Computed values

LAK on r2SCAN geometries run on amorphous In-Ga-Zn-O (In:Ga:Zn = 5:1:3), O atom (bonded to 2 In and 1 Ga at 1.84 to 2.14 Å), melt-quench model no. 2, without defects (remark: such values missed their lab check; a learned potential made the glass) finished: quadrupole coupling C_Q of ¹⁷O = 4.93 MHz
scalar-relativistic r2SCAN run on free pair of neutral arsenic and krypton atoms, ΔE = E_pair − ΣE_atom, lowest electronic state identified (remark: not checked against measurements) finished: interaction energy (2.2 Å apart) = 2.390 eV, interaction energy (2.4 Å apart) = 1.811 eV, interaction energy (2.6 Å apart) = 1.013 eV, interaction energy (2.8 Å apart) = 0.553 eV, interaction energy (3 Å apart) = 0.294 eV, interaction energy (3.25 Å apart) = 0.125 eV
HSE06 + one-dimensional multiphonon theory run on baddeleyite-type HfO2, C_O, O site, CN = 3 (Hf), d_avg = 2.08 Å, M = 0 μB (q = +4), 1 μB (q = +3), metastable at q = +4 (remark: it has rearranged away from the named sites; other routes probably dominate; such values missed their lab check badly, and real capture can be far faster) finished: direct multiphonon capture cross-section at 300 K (electron capture at charge +4) = 5.9e-21 cm², direct multiphonon capture cross-section at 150 K (electron capture at charge +4) = 5.5e-22 cm², direct multiphonon capture cross-section at 450 K (electron capture at charge +4) = 7.9e-20 cm², direct multiphonon capture coefficient at 300 K (electron capture at charge +4) = 5.6e-14 cm³/s, activation energy of the capture cross-section near 300 K (electron capture at charge +4) = 0.14 eV
r2SCAN+rVV10 run on substrate-free ZrO2 film 5 cation layers thick, cut parallel to the (-111) plane of the monoclinic P21/c crystal, 1 HF adsorbed on each surface per 44 Å² cell (remark: not checked against measurements) finished: change from the bulk in the spacing between cation layers 1 and 2 (counted from the surface, mean of both faces) = -0.8 %, change from the bulk in the spacing between cation layers 2 and 3 (counted from the surface, mean of both faces) = -0.1 %
harmonic transition-state theory on r2SCAN+rVV10//rev-vdW-DF2 run on the reaction SiH3SiH2SiH2* → SiH2SiH2* + SiH3* on Ni/Si-terminated NiSi(111) (remark: the same calculation in rev-vdW-DF2 missed its lab check on barriers) finished: log10 of the forward rate constant in s⁻¹ (200 °C) = 6.6, log10 of the forward rate constant in s⁻¹ (300 °C) = 7.5, log10 of the forward rate constant in s⁻¹ (400 °C) = 8.1, log10 of the backward rate constant in s⁻¹ (300 °C, per site at unit coverages) = -4.2
ωB97M-V/SMD//B3LYP-D4 run on the aqueous cleavage of the Ge-Ge bond of GeH2(GeH3)-GeH3 (a cluster model of germanium) by NH3, 3 further explicit waters, etchant at 1 mol/L, direct path with no adduct (remark: this method missed its lab check; no saddle was found, so a constrained structure stands in for it) finished: electronic energy of the first transition state relative to the separated reactants (Ge-N forms and Ge-Ge breaks) = 81.7 kJ/mol, electronic energy of the second transition state relative to the separated reactants (Ge-O forms) = 85.3 kJ/mol
HSE06 run on monoclinic (P21/c) Hf0.5Zr0.5O2 with Er on 18.8% of the cation sites and compensating vacancies on 4.69% of the O sites, stress-free, one quasi-random Hf13Zr13Er6O61 cell (remark: not checked against measurements) finished: shortest edge of the pseudocubic cell = 5.204 Å, middle edge of the pseudocubic cell = 5.214 Å, longest edge of the pseudocubic cell = 5.346 Å
HSE06 run on wurtzite GaN (P63mc), Ru on Ga's site, net spin 1 μB at charge +2 and 0 μB at charge +1 (remark: such energies were too low in their lab check) finished: vertical emission energy if radiative (electron capture at charge +2) = 2.26 eV, vertical photoionization energy (electron release from charge +1) = 3.21 eV, vertical photoionization energy (hole release from charge +2) = 0.96 eV